Calculations on Si₅C₃Ge₂ in P3m1, No. 156 with PET-MAD-S 1.6 (machine-learned potential) yield a formation energy of 0.17 eV/atom.
With MACE-MPA-0 (machine-learned potential), we obtain for Sr3GaNbO7 in I4mm a formation energy of -2.80 eV/atom.